{"formula": "Mg2Ge3O8", "sg": "C2/m", "case": "ion: Li, by: interstitial, directions: 1", "xc": "a learned potential (on structures that it relaxed and DFT didn't)", "migration barrier for interstitial Li along the easiest path, by a learned potential [eV]": 0.28}